Computed values

Crystal  Symmetry  Case  Method  Result
MgIrPtZn  F-43m  -  DFT (PBEsol)  average volume per atom 14 Å³ per atom
Al4N3P  P3m1  pressure: 9 GPa  r2SCAN meta-GGA  lowest ω_opt(Γ) (< 0 if imaginary) 104.8 cm-1